First-principles data

* substitutional N at the O site in amorphous InGaZnO4, charge +1, as N bonded to an O, with O bonded to Ga at 1.89 Å, In at 2.20 Å, and N bonded to Zn at 1.95 Å, In at 2.13 Å: r²SCAN (remark: a learned potential made the glass; the holes would rather be in the valence band) interatomic distance of the O–N bond 1.557 Å, highest harmonic LVM wavenumber of the defect in a rigid host 681 cm^-1, q_Bader of that O -0.93 e, q_Bader of that N -0.86 e